Relaxed structures from a DFT study of an O vacancy near the interface of Al2O3 on In-terminated InP(001)

They can include metastable forms and reference structures, such as a clean host or a free molecule. Learned potentials proposed many of the starting structures, and made any amorphous part.

A periodic cell (Al116H4In112O195P96, charge +2), relaxed in HSE06:
523
Lattice="11.8136 11.8136 0 -11.8136 11.8136 0 0.3338 0.4991 31.6408" pbc="T T T"
In -11.477 11.92 0.011
In -0.317 6.257 0.08
O 7.341 10.707 0.148
O -3.923 10.752 0.133
H 4.3 13.423 0.051
In 2.677 3.243 0.223
O -1.691 19.407 0.203
In -2.86 3.068 0.256
In 5.673 12.076 0.268
In -2.778 14.81 0.287
In 2.703 14.816 0.331
In 0.228 11.687 0.449
In -0.143 17.911 0.409
In -5.735 11.773 0.457
In 8.78 9.207 0.756
In -3.029 9.028 0.855
In 2.851 9.085 0.943
In -8.973 9.1 0.972
P 4.476 4.637 1.535
P 4.46 16.38 1.456
P -1.514 4.663 1.697
P 7.245 7.388 1.668
P -4.409 13.506 1.742
P 7.375 13.494 1.657
P 1.454 1.64 1.777
P -4.615 7.343 1.784
P 1.367 7.331 1.773
P 10.505 10.714 1.77
P 1.425 13.344 1.935
P -1.534 16.343 1.854
P -1.367 10.509 2.009
P 4.517 10.527 1.963
P -7.314 10.596 2.02
P 1.401 19.216 1.959
In 5.898 14.964 3.109
In -0.027 3.142 3.183
In 3.06 6.004 3.201
In 8.888 12.055 3.17
In -5.941 15.018 3.165
In 3.066 17.771 3.199
In -3.036 17.88 3.216
In -3.011 6.009 3.267
In 5.938 8.893 3.283
In -2.942 12.038 3.295
In -0.047 14.892 3.314
In -0.067 20.903 3.271
In -5.922 8.924 3.362
In 0.057 8.935 3.379
In 2.957 11.952 3.405
In -8.905 12.109 3.359
P 7.44 10.485 4.639
P -1.497 1.706 4.713
P 1.517 4.571 4.666
P -1.501 7.476 4.746
P -10.331 10.513 4.748
P -4.395 10.47 4.715
P -7.329 13.531 4.732
P 4.496 13.491 4.703
P -4.467 16.409 4.732
P 1.532 16.358 4.696
P 7.325 16.372 4.728
P -1.514 19.35 4.687
P 4.402 7.519 4.758
P 1.498 10.447 4.835
P -1.502 13.462 4.823
P 4.392 19.293 4.776
In 5.967 11.96 6.148
In 0.031 17.892 6.131
In -0.011 0.209 6.176
In 2.97 3.144 6.213
In 0.046 6.033 6.188
In -5.89 6.055 6.239
In 5.91 6.069 6.225
In -2.925 9.016 6.219
In 8.875 9.042 6.181
In -5.883 11.98 6.182
In -0.002 11.963 6.248
In 2.991 14.914 6.208
In 8.846 14.941 6.212
In -2.984 14.966 6.236
In 2.938 20.845 6.218
In 2.991 9.002 6.284
P 1.489 1.659 7.667
P -1.46 4.595 7.673
P 4.436 4.607 7.7
P 1.481 7.528 7.701
P -4.415 7.556 7.689
P 7.397 7.575 7.665
P -7.368 10.51 7.663
P -1.472 10.488 7.709
P 4.482 10.523 7.677
P 10.349 10.522 7.655
P 7.396 13.443 7.681
P -4.428 13.452 7.694
P 1.503 13.454 7.682
P -1.448 16.438 7.651
P 4.439 16.4 7.698
P 1.469 19.36 7.669
In -8.844 11.998 9.139
In 0.021 14.955 9.136
In -2.914 17.926 9.126
In 2.966 17.899 9.143
In 0.004 20.861 9.134
In 0.021 3.129 9.156
In -2.911 6.093 9.151
In 2.977 6.081 9.174
In -5.892 9.046 9.155
In 0.017 9.023 9.169
In 5.941 9.046 9.162
In -2.934 11.992 9.167
In 2.991 11.99 9.155
In 8.892 11.988 9.155
In 5.935 14.938 9.158
In -5.89 14.952 9.16
P 1.48 4.63 10.636
P 4.472 7.552 10.633
P -4.409 10.514 10.636
P 1.487 10.527 10.622
P 7.417 10.519 10.638
P -7.372 13.482 10.623
P -1.441 13.473 10.626
P 4.451 13.481 10.636
P 10.372 13.462 10.638
P 7.42 16.436 10.619
P -4.391 16.452 10.603
P 1.475 16.451 10.623
P -1.449 19.385 10.633
P 4.458 19.361 10.624
P 1.475 22.344 10.612
P -1.444 7.553 10.655
In 2.945 20.841 12.045
In 2.974 3.167 12.079
In 0.037 6.099 12.149
In 5.978 6.107 12.121
In -2.927 9.038 12.102
In 2.958 9.026 12.053
In 8.887 9.037 12.106
In -5.856 12.041 12.085
In 0.027 12.003 12.128
In 5.967 12.034 12.094
In 11.839 11.994 12.138
In -2.9 14.994 12.068
In 2.962 14.981 12.072
In 8.915 14.98 12.084
In 0.023 17.924 12.131
In 5.967 17.918 12.118
P -7.371 10.513 13.461
P 4.448 10.508 13.472
P -4.373 13.549 13.544
P 1.49 1.734 13.571
P -1.428 4.603 13.619
P 4.478 4.616 13.564
P -4.341 7.55 13.627
P 1.51 7.605 13.616
P 7.469 7.554 13.637
P -1.48 10.519 13.595
P 10.325 10.517 13.603
P 7.444 13.537 13.562
P 1.477 13.553 13.575
P -1.446 16.435 13.611
P 4.461 16.43 13.558
P 1.491 19.424 13.61
In -5.839 9.148 14.942
In -8.789 12.033 14.9
In 3.015 12.028 14.896
In 3.023 6.102 15.022
In 5.969 9.141 14.965
In -2.915 12.081 15.031
In 5.925 14.961 15.044
In 2.988 17.904 15.012
In 0.027 3.155 15.141
In -2.866 6.048 15.14
In -0.043 9.02 15.091
In 8.9 12.069 15.057
In -5.867 14.97 15.056
In 0.002 14.986 15.137
In -0.064 20.829 15.101
In -2.882 17.866 15.156
P 1.396 10.723 16.38
P -4.547 10.752 16.446
P -7.169 13.261 16.445
P 4.619 13.264 16.436
P 4.584 19.384 16.409
P 1.386 22.549 16.36
P 1.591 4.653 16.548
P 4.591 7.574 16.459
P 7.26 10.74 16.474
P 10.4 13.439 16.631
P -1.446 13.454 16.625
P -4.409 16.385 16.645
P 7.409 16.378 16.602
P 1.542 16.488 16.557
P -1.322 7.432 16.708
P -1.35 19.253 16.723
In 2.945 20.918 17.412
In -3.003 9.104 17.505
In 2.944 9.106 17.474
In 8.791 9.099 17.567
In 3.016 14.73 17.626
In -8.733 14.739 17.661
In -5.503 6.435 17.911
In 6.311 6.436 17.985
In 0.294 12.263 18.139
In -3.011 14.779 18.149
In 8.823 14.793 18.104
In 0.334 0.456 18.163
In 0.496 6.14 18.349
O 1.461 19.761 18.33
O 1.5 7.918 18.409
In -5.778 12.156 18.443
In 6.026 12.154 18.437
In 0.446 17.973 18.39
O -4.533 8.105 18.561
O 7.28 8.099 18.656
O 1.516 2.046 18.778
O 1.47 13.849 18.774
O 7.752 13.219 19.109
O 4.402 15.126 19.124
H -2.211 4.028 19.238
O -4.108 13.24 19.188
O -7.394 15.143 19.201
O 2.667 10.107 19.34
O -9.162 10.157 19.265
O -3.202 10.22 19.335
H -2.246 15.806 19.309
O 8.6 10.23 19.382
O 3.346 17.795 19.618
O 3.388 6.021 19.712
Al 1.267 20.82 19.7
Al 1.301 8.94 19.811
O -6.199 10.259 19.762
O -7.491 12.51 19.788
O 4.303 12.486 19.753
O 0.697 4.644 19.875
Al -4.701 9.295 19.867
O 5.611 10.245 19.852
O 0.639 16.427 19.88
Al 4.567 16.638 19.95
O 6.039 17.645 19.919
O -0.451 21.164 19.943
Al 4.583 4.835 20.037
Al 7.116 9.303 19.955
O -0.386 9.389 20.029
O -5.74 17.633 20.008
O -0.366 11.835 20.052
O 11.542 11.787 20.091
Al 1.118 2.962 20.214
Al 1.071 14.752 20.221
Al -1.748 10.66 20.305
Al 10.078 10.681 20.316
Al -7.861 10.849 20.278
Al 3.95 10.838 20.334
O -0.132 18.785 20.607
O -0.03 7.032 20.673
Al 4.354 14.068 20.698
Al -7.471 14.053 20.778
Al 7.948 13.267 20.91
O -0.403 2.488 20.974
Al -3.914 13.267 20.994
O -0.448 14.307 21.026
O 2.258 20.148 21.024
O 6.236 14.024 21.084
Al 3.049 18.619 21.08
O 2.564 2.968 21.244
Al 3.078 6.827 21.184
O 2.29 8.359 21.185
O -5.612 14.034 21.22
O 2.548 14.762 21.212
O -4.686 8.252 21.346
O 9.515 12.312 21.302
Al 0.454 5.545 21.358
O -2.347 12.296 21.353
Al 0.392 17.336 21.358
Al -5.652 6.734 21.477
O 7.142 8.264 21.453
Al -0.854 8.389 21.526
O 4.718 15.849 21.544
Al -0.889 20.173 21.46
Al 6.188 6.733 21.558
O -2.267 9.578 21.612
O 8.518 14.911 21.643
O -7.097 15.868 21.639
Al -0.499 12.611 21.745
Al 11.378 12.636 21.744
O -3.345 14.918 21.747
O -2.254 21.423 21.651
O -8.638 10.665 21.943
O 3.136 10.705 22.03
Al -1.568 3.284 22.074
O 7.294 12.011 22.124
Al -1.607 15.109 22.129
Al 6.67 15.525 22.061
O 2.064 17.485 22.087
O 4.501 18.742 22.085
O 2.095 5.659 22.164
O 4.529 6.905 22.18
O -4.56 12.025 22.209
Al -5.155 15.538 22.183
O -0.897 4.914 22.325
O 4.263 13.052 22.304
O -7.595 13.02 22.402
O -0.949 16.748 22.381
O 1.168 12.757 22.526
O 6.899 17.283 22.492
Al 2.169 21.077 22.535
Al 3.042 4.094 22.609
O -1.98 7.423 22.637
O -10.593 12.744 22.558
Al 3.019 15.919 22.555
O -4.92 17.307 22.629
O 0.351 20.915 22.563
Al -3.384 8.608 22.652
Al 8.462 8.647 22.738
O 0.326 9.101 22.714
Al 2.152 9.294 22.71
O -1.977 19.257 22.656
Al 5.939 12.955 22.756
Al 2.821 12.254 22.914
Al -5.92 12.944 22.87
Al -2.906 11.568 23.034
Al 8.931 11.603 22.988
Al -9 12.104 23.021
O -1.003 11.512 23.215
O 10.827 11.537 23.185
O -0.842 2.401 23.436
O -0.916 14.234 23.494
O 6.471 14.554 23.525
Al -1.574 6.012 23.564
Al -1.614 17.861 23.633
O -5.411 14.598 23.69
O 1.549 15.596 23.741
O 2.838 19.933 23.723
O 1.623 3.752 23.829
O -3.346 10.015 23.846
O 4.101 16.601 23.825
Al -0.024 22.073 23.828
O 4.134 4.747 23.936
O 2.929 8.127 23.857
O 8.508 10.092 23.912
Al 0.941 13.919 23.914
Al 3.775 18.408 23.897
Al 1.017 2.064 23.965
Al 3.855 6.566 23.993
O -4.26 7.734 23.986
Al -0.079 10.267 24.004
O 7.67 7.803 24.145
O 8.793 13.042 24.115
O 1.785 22.18 24.147
Al -4.547 6.029 24.166
O -3.04 12.982 24.196
Al -4.635 17.938 24.31
O -2.891 5.21 24.378
O 1.731 10.255 24.367
O 6.096 12.325 24.542
O 2.728 13.12 24.47
O -2.924 17.115 24.528
O -0.14 6.391 24.568
O -5.709 12.308 24.64
O -9.08 12.987 24.59
O -0.183 18.219 24.635
O 5.366 6.971 24.797
Al 7.278 13.639 24.765
Al 1.185 5.169 24.888
Al -4.53 13.603 24.859
Al 1.121 16.964 24.857
O 5.231 18.665 24.856
Al -1.583 13.568 25.117
Al 10.249 13.655 25.052
Al 2.344 20.801 25.18
Al 2.349 8.854 25.348
Al -3.743 8.978 25.264
Al -6.716 16.122 25.321
Al 5.023 16.526 25.335
O 2.57 17.818 25.337
O -0.814 21.433 25.256
O 0.205 1.527 25.44
O 2.611 6.057 25.409
Al 8.195 9.077 25.38
O -0.975 9.602 25.38
O 0.188 13.316 25.39
O 6.778 16.66 25.384
O -5.064 16.695 25.536
O -5.53 9.589 25.557
O 6.357 9.652 25.742
O -2.485 7.58 25.793
Al -0.649 7.765 25.779
O -1.613 3.474 25.95
Al -3.332 4.204 25.883
Al -0.498 19.615 25.922
Al -6.476 8.186 26.043
Al 5.349 8.232 25.994
Al 5.981 11.365 26.01
Al 3.632 13.349 25.966
Al -3.308 16.049 25.985
O -2.419 19.539 26.015
Al -5.73 11.263 26.084
Al -8.184 13.093 26.114
O -7.205 14.636 26.13
O 4.612 14.881 26.068
O -1.631 15.245 26.079
O 7.775 14.389 26.232
O -3.999 14.4 26.281
O 1.183 20.197 26.336
O 3.663 20.616 26.302
O 1.004 8.442 26.404
Al 10.341 10.835 26.444
O 9.691 12.497 26.42
O 1.047 4.446 26.513
O 3.673 8.651 26.538
O -2.106 12.35 26.505
O 1.02 16.183 26.451
O 4.437 11.896 26.688
Al -1.708 10.596 26.848
O -7.254 11.744 26.803
O -3.343 9.786 26.857
O 8.836 10.006 26.851
Al 0.741 12.821 26.937
O 4.596 5.238 26.983
O 4.519 17.243 26.976
Al 0.654 1.071 27.051
O 0.266 11.194 27.102
Al 2.619 17.018 27.069
Al 2.71 5.184 27.152
O -0.709 6.581 27.184
O -5.27 7.539 27.246
O 2.334 13.453 27.185
O 0.11 23.05 27.199
Al -0.424 3.723 27.252
Al -2.488 6.654 27.292
O 6.772 12.193 27.348
Al -0.353 15.454 27.3
O -0.7 18.369 27.292
O 6.202 7.514 27.36
O -4.86 12.136 27.426
O -9.483 13.188 27.361
O -3.155 5.053 27.463
Al -2.431 18.552 27.469
Al -3.349 13.133 27.614
Al 8.301 13.098 27.557
O -3.317 17.03 27.568
Al 0.563 9.612 27.676
Al 2.564 20 27.705
Al 4.813 15.553 27.809
Al -7.045 15.305 27.865
Al -5.805 17.689 27.986
O -0.37 2.115 28.058
O -0.191 13.84 28.053
O 1.948 18.333 28.062
O 2.182 6.619 28.178
Al 3.031 8.273 28.25
O -1.062 9.4 28.191
Al 5.557 18.198 28.249
O 3.07 3.807 28.317
Al -4.184 8.899 28.252
O 3.081 15.75 28.27
Al 0.424 6.244 28.492
Al 8.889 9.391 28.526
Al 5.125 12.3 28.476
O -5.53 16.036 28.513
O 4.151 19.457 28.465
Al -6.434 12.082 28.59
O -7.012 13.783 28.64
O 4.796 14.017 28.63
O 6.189 16.465 28.586
Al 0.354 17.988 28.625
O -0.977 21.077 28.577
O -2.986 7.5 28.684
O -5.735 9.758 28.699
O -2.98 14.492 28.72
O 8.688 14.457 28.744
O -0.1 4.562 28.82
O 1.911 9.6 28.764
Al 2.975 13.954 28.824
O 1.9 21.426 28.773
Al 0.27 22.251 28.758
Al 7.91 16.038 28.908
O -0.067 16.285 28.891
O -2.79 19.42 28.917
Al 6.027 8.312 29.011
O 7.123 9.65 28.981
O 8.943 12.043 29.009
Al -8.794 13.667 28.997
Al -3.831 15.934 28.999
O -2.457 12.13 29.097
O 3.327 12.126 29.206
O 4.354 8.567 29.281
O -8.143 11.898 29.414
Al -1.007 13.08 29.447
Al 10.347 13.17 29.357
Al -1.754 8.46 29.598
Al -6.686 8.591 29.574
O 6.236 6.65 29.65
O -0.156 7.291 29.712
O -3.273 9.607 29.69
Al 1.999 11.147 29.741
O 11.605 11.831 29.794
O -5.757 7.105 29.926
O 6.112 11.942 29.902
Al -8.902 10.477 29.963
Al 7.711 11.073 30.036
Al -3.697 11.257 30.01
O 0.351 11.973 29.96
O -5.291 12.094 30.031
O -0.086 18.882 30.003
O 1.664 2.161 30.126
Al -1.459 20.052 30.093
Al 0.489 3.499 30.15
O 9.185 9.749 30.284
O 2.008 14.362 30.255
Al 0.579 15.411 30.322
O -3.735 4.771 30.618
O -1.019 2.549 30.702
O -7.762 9.338 30.698
O -3.698 16.489 30.688
O -0.843 14.333 30.782
H -7.635 14.815 30.798
O 1.223 4.732 31.188
O -1.506 8.347 31.361
O -9.872 10.787 31.384
O 2.056 10.8 31.447
O 1.266 16.579 31.429
In -5.106 6.124 31.607
In -5.112 17.879 31.602
